Simulation summary

orthorhombic RuO3 (Imma) / r2SCAN+rVV10 / net magnetization: 0.00 Bohr magnetons per atom
monoclinic PdF4 (C2) / r2SCAN+rVV10 / net magnetization: 0.00 Bohr magnetons per atom
monoclinic Mo4AlN5 (Pm) / r2SCAN / net magnetization: 0.00 Bohr magnetons per atom
Ni2In2O5 (P-1) / r2SCAN+U / net magnetization: 0.00 Bohr magnetons per atom
triclinic Al2P2O8 (P-1) / r2SCAN / net magnetization: 0.00 Bohr magnetons per atom
monoclinic AlMnBO5 (P2_1/c) / r2SCAN+U / net magnetization: 0.00 Bohr magnetons per atom
trigonal Mn2V3C4 (P-3m1) / r2SCAN / net magnetization: 0.48 Bohr magnetons per atom
rhombohedral Ti4PtN3 (R-3m) / r2SCAN / net magnetization: 0.00 Bohr magnetons per atom
Hf3O4 (P21/m) / r2SCAN / net magnetization: 0.00 Bohr magnetons per atom
tetragonal GaKO2 (I-42d) / r2SCAN / net magnetization: 0.00 Bohr magnetons per atom
ZrNbMoN5 (C2/m) / r2SCAN / net magnetization: 0.00 Bohr magnetons per atom
monoclinic Co2NaS4 (P2/m) / r2SCAN / net magnetization: 0.00 Bohr magnetons per atom
monoclinic AgMn5Ge4 (P2_1/m) / r2SCAN / net magnetization: 1.77 Bohr magnetons per atom
tetragonal HfSr2GeO6 (I4_122) / r2SCAN / net magnetization: 0.00 Bohr magnetons per atom
monoclinic Ru2NdO5 (P2/c) / r2SCAN (remark: 4f moments left out) / net magnetization: 0.00 Bohr magnetons per atom
RbSmGaH7 (P21/c) / r2SCAN (remark: 4f moments left out) / net magnetization: 0.00 Bohr magnetons per atom
Nb3N (Cmcm) / r2SCAN / net magnetization: 0.00 Bohr magnetons per atom
orthorhombic Sc2BC2F (Pnma) / r2SCAN / net magnetization: 0.00 Bohr magnetons per atom
SrFe2SiO5 (P21/m) / r2SCAN+U (remark: the magnetic order is undecided) / net magnetization: 0.11 Bohr magnetons per atom
orthorhombic Ge3MoO6 (Pmn2_1) / r2SCAN+U / net magnetization: 0.00 Bohr magnetons per atom
rhombohedral RuHfNa3O6 (R-3c) / r2SCAN / net magnetization: 0.00 Bohr magnetons per atom
monoclinic RhMnGdSrO6 (P2_1) / r2SCAN+U (remark: the magnetic order is undecided) / net magnetization: 1.00 Bohr magnetons per atom
monoclinic Au2CuGeP2 (P2_1/c) / r2SCAN+rVV10 / net magnetization: 0.00 Bohr magnetons per atom
tetragonal CrSrF4 (I4/mcm) / r2SCAN+U (remark: the magnetic order is undecided) / net magnetization: 0.67 Bohr magnetons per atom